First-principles data

crystal	space group	system	functional	remark	result	experiment
YInN2	P4/nmm	-	DFT-PBE	-	cell length a 3.443 Å; c-axis length 9.420 Å; ρ 6.893 g/cm3; mean distance to the closest neighbouring atom 2.308 Å; minimum first-shell coordination distance d_min of In 2.247 Å; longest In–X distance (X = first-shell neighbor) 2.435 Å	-
ordered Sc0.625Al0.375N	Pm	(001) biaxial strain, ε = -0.8%	DFT-PBE	-	cell length a 5.318 Å; b 3.065 Å; c-axis length 10.24 Å; ρ 4.218 g/cm3; mean distance to the closest neighbouring atom 2.131 Å; minimum first-shell coordination distance d_min of Al 2.036 Å	-
GeSi4C5	R3m	at 5 GPa	DFT-PBEsol	-	cell length a 2.927 Å; c-axis length 43.19 Å; ρ 3.808 g/cm3; mean distance to the closest neighbouring atom 1.821 Å; minimum first-shell coordination distance d_min of Ge 1.886 Å; longest Ge–X distance (X = first-shell neighbor) 1.886 Å	-
GeSi4C4Sn	P3m1	(11-20) biaxial strain, ε = -1.6%	DFT-PBE	-	cell length a 3.278 Å; c-axis length 13.96 Å; ρ 4.431 g/cm3; mean distance to the closest neighbouring atom 1.948 Å; minimum first-shell coordination distance d_min of Ge 2.277 Å; longest Ge–X distance (X = first-shell neighbor) 2.380 Å	-
Sb2STe2	R3m	+2.25% biaxial strain in the (0001) plane	PBE+D3(BJ)	-	cell length a 4.238 Å; c-axis length 27.94 Å; ρ 6.084 g/cm3; mean distance to the closest neighbouring atom 2.921 Å; minimum first-shell coordination distance d_min of Sb 2.757 Å; longest Sb–X distance (X = first-shell neighbor) 3.206 Å	-
LaAgOTe	P3m1	-	DFT-PBE	-	cell length a 4.292 Å; c-axis length 6.595 Å; ρ 6.161 g/cm3; mean distance to the closest neighbouring atom 2.473 Å	-
Sr2TlAsI2	P-6m2	-	DFT-PBE	-	cell length a 4.566 Å; c-axis length 12.97 Å; ρ 5.022 g/cm3; mean distance to the closest neighbouring atom 3.343 Å; minimum first-shell coordination distance d_min of Sr 3.147 Å; longest Sr–X distance (X = first-shell neighbor) 3.568 Å	-
Sr3Mn2P2As2	C2/c	-	DFT-PBE	-	cell length a 12.47 Å; b 10.16 Å; c-axis length 7.290 Å; interaxial angle β in the conventional cell 100.1 deg	-
EuBi3	P4/mmm	+1.5% biaxial strain in the (001) plane	DFT-PBEsol	doubtful: the k-mesh, or the interpolation on it, may be too coarse	cell length a 4.969 Å; c-axis length 4.861 Å; mean distance to the closest neighbouring atom 3.476 Å; minimum first-shell coordination distance d_min of Bi 3.476 Å; longest Bi–X distance (X = first-shell neighbor) 3.513 Å	-
Fe6PtNi	P4/mmm	-1.5% uniaxial deformation along [110]	DFT-PBEsol	-	cell length a 3.867 Å; c-axis length 6.301 Å; ρ 10.38 g/cm3; mean distance to the closest neighbouring atom 2.468 Å; minimum first-shell coordination distance d_min of Ni 2.442 Å; longest Ni–X distance (X = first-shell neighbor) 2.442 Å	-
ordered Sn0.5Ge0.5Se	-	two-dimensional crystal	DFT-PBE	-	cell length a 4.106 Å; b 4.430 Å; mean distance to the closest neighbouring atom 2.625 Å; vertical distance between the top and bottom atoms 2.692 Å	-
Li2Sn2O5	Ccc2	+1% uniaxial deformation along [010]	DFT-PBEsol	-	cell length a 6.209 Å; b 16.79 Å; c-axis length 5.217 Å; ρ 4.046 g/cm3; mean distance to the closest neighbouring atom 1.938 Å; minimum first-shell coordination distance d_min of Sn 1.911 Å	-
Pb2LaTaO6	Pmm2	pressurized to 1.5 GPa	DFT-PBE	-	cell length a 3.988 Å; b 8.029 Å; c-axis length 5.487 Å; ρ 7.847 g/cm3; mean distance to the closest neighbouring atom 2.095 Å; mean distance between the lanthanum site and the 5 closest atoms 2.324 Å	-
MgCoMn4O8	F222	-	PBE+U	-	cell length a 8.171 Å; b 8.237 Å; c-axis length 9.401 Å	-
ordered AlAs0.5Sb0.5	R3m	(0001) biaxial strain, ε = +1.5%	DFT-PBE	-	cell length a 4.293 Å; c-axis length 20.62 Å; ρ 3.794 g/cm3; mean distance to the closest neighbouring atom 2.556 Å; minimum first-shell coordination distance d_min of Sb 2.658 Å; longest Sb–X distance (X = first-shell neighbor) 2.692 Å	-
ZnSiO3	R32	(0001) biaxial strain, ε = +1%	DFT-PBE	-	cell length a 5.020 Å; c-axis length 12.83 Å; ρ 5.032 g/cm3; mean distance to the closest neighbouring atom 1.861 Å; minimum first-shell coordination distance d_min of Si 1.810 Å; longest Si–X distance (X = first-shell neighbor) 1.867 Å	unstrained ZnSiO3 (ilmenite, R-3): density = 5.253 g/cm³ (X-ray density, powder X-ray diffraction)